Relaxed structures from a DFT study of F on O's site next to N on O's site in SnO2 (P42/mnm)

They can include metastable forms, forms that only their symmetry keeps from distorting, and reference structures, such as a clean host or a free molecule. Many lattices were held, and may come from another functional. Learned potentials proposed many of the starting structures, and made any amorphous part.

A supercell with the defect (1 F, 1 N, 78 O and 40 Sn atoms, charge +1, net moment 1 μB), relaxed in HSE06:
120
Lattice="9.5191 -4.7596 -6.4013 -4.7596 -9.5191 6.4013 -9.5191 4.7596 -6.4013" pbc="T T T"
O 0.923 -0.906 -11.227
O 1.469 -3.276 -9.604
O -1.469 -1.467 -9.617
Sn -0.006 -0.008 -9.608
O -3.299 1.446 -9.608
O -3.846 -5.718 -7.989
O -0.917 -3.834 -8.01
O 3.84 -3.834 -8.003
Sn -2.38 -2.381 -8.002
Sn 2.402 -2.358 -8.007
O -3.837 -0.929 -8.002
O 0.926 -0.916 -8.01
O -5.678 0.92 -8.001
F -3.354 -8.109 -6.402
N -1.471 -6.227 -6.401
O 3.292 -6.218 -6.402
Sn -4.777 -4.755 -6.402
Sn 4.752 -4.766 -6.402
Sn 0.05 -4.708 -6.401
O -3.29 -3.327 -6.401
O 1.479 -3.271 -6.402
O 6.222 -3.32 -6.402
O -6.206 -1.471 -6.402
O -1.456 -1.467 -6.402
Sn -4.76 -0.008 -6.402
Sn -0.006 -0.01 -6.402
O -8.064 1.477 -6.402
O -3.306 1.452 -6.402
O -5.669 -8.602 -4.825
O -0.945 -8.593 -4.814
O 3.822 -8.61 -4.799
Sn 7.093 -7.184 -4.787
Sn -7.148 -7.144 -4.805
Sn 2.38 -7.138 -4.799
O -3.846 -5.719 -4.815
O 0.926 -5.671 -4.793
O 5.666 -5.7 -4.8
O -5.689 -3.852 -4.799
O -0.917 -3.834 -4.794
O 3.84 -3.833 -4.8
Sn -7.14 -2.376 -4.802
Sn -2.38 -2.381 -4.801
Sn 2.402 -2.358 -4.796
O -8.579 -0.901 -4.808
O -3.837 -0.929 -4.801
O 0.926 -0.916 -4.794
O -5.679 0.92 -4.803
Sn -7.127 2.383 -4.807
Sn -2.321 -7.08 -4.696
O -10.952 -1.429 -3.27
O -1.455 -10.96 -3.212
Sn 0.004 -9.514 -3.198
Sn 4.74 -9.537 -3.201
O -3.294 -8.056 -3.204
O 1.447 -8.052 -3.2
O 6.206 -8.091 -3.182
O -6.22 -6.237 -3.206
O 3.302 -6.222 -3.199
Sn -9.515 -4.754 -3.204
Sn -4.779 -4.777 -3.201
Sn 4.757 -4.765 -3.201
Sn 0.027 -4.73 -3.189
O -8.072 -3.292 -3.201
O -3.313 -3.332 -3.22
O 1.469 -3.276 -3.199
O -6.217 -1.463 -3.203
O -1.469 -1.467 -3.186
Sn -9.492 0.029 -3.213
Sn -4.762 -0.005 -3.201
Sn -0.006 -0.008 -3.196
O -3.3 1.447 -3.196
O -1.433 -6.188 -3.132
Sn -11.841 -2.321 -1.705
Sn 2.371 -11.904 -1.597
O 0.921 -10.441 -1.6
O -5.681 -8.605 -1.607
O -0.926 -8.596 -1.601
O 3.83 -8.611 -1.603
Sn -7.147 -7.153 -1.603
Sn -2.385 -7.143 -1.575
Sn 2.379 -7.135 -1.6
O -8.595 -5.676 -1.606
O -3.853 -5.697 -1.603
O 0.94 -5.66 -1.594
O -5.697 -3.85 -1.603
O -10.464 -3.832 -1.587
O -0.919 -3.826 -1.596
Sn -7.139 -2.378 -1.603
Sn -2.427 -2.424 -1.614
Sn 2.392 -2.376 -1.595
O -8.593 -0.912 -1.608
O -3.853 -0.94 -1.601
O 0.923 -0.906 -1.576
O -1.449 -10.963 0
O 3.299 -10.984 0
Sn 0.008 -9.511 0
O -3.311 -8.07 0
O 1.458 -8.055 0
O -10.968 -6.209 0
O -6.232 -6.232 0
O -1.457 -6.213 0
Sn -9.503 -4.77 0
Sn -4.784 -4.78 0
Sn 0.003 -4.752 0
O -8.082 -3.286 0
O -3.329 -3.337 0
O -1.53 -1.516 0
Sn -0.118 -0.119 0
O 0.921 -10.441 1.6
O -5.681 -8.605 1.606
O -0.925 -8.596 1.6
Sn -7.147 -7.154 1.603
Sn -2.385 -7.142 1.575
O -8.596 -5.677 1.605
O -3.852 -5.697 1.603
O -0.919 -3.827 1.596
O -1.455 -10.96 3.212
O -3.294 -8.057 3.203
O -6.221 -6.237 3.205
O -5.67 -8.602 4.824
